compound	space group	method	ΔE$_f$ [eV/atom]
La2InGaO6	C2/m	GGA-PBEsol	-2.66
Co$_2$NiCu	R3m, rhombohedral	SevenNet-0 (machine-learned potential)	0.06